Calculated properties

transition-state theory on r²SCAN+rVV10 run on bare W(110), reaction [C6H13S]* + Hf(NMe2)4 → NMe2* + [C6H13S]Hf(NMe2)3 (Hf(NMe2)4 = tetrakis(dimethylamido)hafnium) at a full inhibitor layer of hexanethiol (bound by HexSH → C6H13S* + ½ H2; 6.1 per nm²), 1.48 nm² cell, gas at 10 Pa (remark: not checked against measurements; from a constrained structure, not a true saddle; with estimated vibrations) finished: log10 of the rate constant of the reaction from the adsorbed state in s⁻¹ (250 °C) = -99.9
transition-state theory on ωB97M-V//r²SCAN+rVV10 run on SiOCH model surface of methylated a-SiO2 (2.8 Si-CH3/nm², 1.4 OH/nm²), reaction O-[C3H9Si]* + Si(OH)(OtBu)3 → O-Si(OtBu)3* + [C3H9Si]OH (Si(OH)(OtBu)3 = tris(tert-butoxy)(hydroxy)silane) at a full inhibitor layer of (dimethylamino)trimethylsilane (bound by SiMe3(NMe2) + H* → SiC3H9* + C2H7N; 0.7 per nm²), 1.45 nm² periodic slab, gas held at 10 Pa (remark: not checked against measurements; a higher saddle may lie on the way; from a constrained structure, not a true saddle; one patch of a glass that a learned potential made; the slab may have a lower form; with estimated vibrations) finished: log10 of the rate constant of the reaction from the adsorbed state in s⁻¹ (250 °C) = -18.3
transition-state theory on ωB97M-V//r²SCAN+rVV10 run on a-HfO2 with 6.7 F/nm², reaction F* + Hf(MeCp)2Me(OMe) → Me* + Hf(MeCp)2F(OMe) (Hf(MeCp)2Me(OMe) = methoxo(methyl)bis(methylcyclopentadienyl)hafnium), 1.19 nm² periodic slab, gas held at 10 Pa (remark: r2SCAN+rVV10 missed its lab check on sticking probabilities; a lower path may exist; one patch of a glass that a learned potential made; the slab has a lower form; with estimated vibrations) finished: log10 of the rate constant of the reaction from the adsorbed state in s⁻¹ (250 °C) = -2.6
transition-state theory on optB88-vdW//r²SCAN+rVV10 run on bare (0001) face of ruthenium, reaction Ru(tmm)(CO)3 → C7H5O3Ru* + H* (by C-H scission; Ru(tmm)(CO)3 = tricarbonyl(trimethylenemethane)ruthenium) at a full inhibitor layer of imidazole (bound by imidazole → C3H3N2* + ½ H2; 4.4 per nm²), 1.57 nm² periodic slab, gas held at 10 Pa (remark: not checked against measurements; from a constrained structure, not a true saddle; the inhibitors move aside, over an unknown barrier; the top may be a constrained point on the way into the layer; with estimated vibrations) finished: log10 of the rate constant of the reaction from the adsorbed state in s⁻¹ (250 °C) = 1.4, log10 of the reverse rate constant in s⁻¹ (250 °C) = 5.7, log10 of the reaction probability per collision (250 °C) = -9.7
transition-state theory on rev-vdW-DF2//r²SCAN+rVV10 run on bare (111) face of copper, reaction [C4H7O2]* + Ru(tmm)(CO)3 → [C4H7O2]Ru(tmm)(CO)2* + CO (Ru(tmm)(CO)3 = tricarbonyl(trimethylenemethane)ruthenium) at a full inhibitor layer of butanoic acid (bound by nPrCOOH → C4H7O2* + ½ H2; 6.1 per nm²), 1.48 nm² periodic slab, gas held at 10 Pa (remark: not checked against measurements; from a constrained structure, not a true saddle; with estimated vibrations) finished: log10 of the rate constant of the reaction from the adsorbed state in s⁻¹ (250 °C) = -29.9
transition-state theory on ωB97M-V//r²SCAN+rVV10 run on Si(100)-(2×1), with one NH2 and one H on each dimer, and every NH2 on the same side of the row, reaction N-H* + Hf(MeCp)2Me(OMe) → N-Hf(MeCp)2Me* + MeOH (Hf(MeCp)2Me(OMe) = methoxo(methyl)bis(methylcyclopentadienyl)hafnium), 1.18 nm² cell, gas at 10 Pa (remark: r2SCAN+rVV10 missed its lab check on sticking probabilities; a lower path may exist; crowded by its periodic images; with estimated vibrations) finished: log10 of the rate constant of the reaction from the adsorbed state in s⁻¹ (250 °C) = 1.1
transition-state theory on optB88-vdW//r²SCAN+rVV10 run on pristine TiN(100), reaction TiCl4 → TiCl4* (between the inhibitors) at a full inhibitor layer of acetylacetone (enol) (bound by Hacac → C5H7O2* + ½ H2; 3.4 per nm²), less one molecule per cell,, 1.78 nm² periodic slab, gas held at 10 Pa (remark: not checked against measurements; from a constrained structure, not a true saddle; the adsorbed precursor is ionized, so this holds only at about one per cell; the top may be a constrained point on the way into the layer; with estimated vibrations) finished: log10 of the rate constant of the reaction from the adsorbed state in s⁻¹ (250 °C) = 10.4
transition-state theory on ωB97M-V//r²SCAN+rVV10 run on clean, unfunctionalized surface of amorphous Al2O3, reaction Ru(tmm)(CO)3 → RuC7H6O3* (in which its C bonds to the surface's O; Ru(tmm)(CO)3 = tricarbonyl(trimethylenemethane)ruthenium), 1.11 nm² periodic slab, gas held at 10 Pa (remark: r2SCAN+rVV10 missed its lab check on sticking probabilities; one patch of a glass that a learned potential made; the adsorbed molecule has a nearly broken bond; with estimated vibrations) finished: log10 of the rate constant of the reaction from the adsorbed state in s⁻¹ (250 °C) = 6.0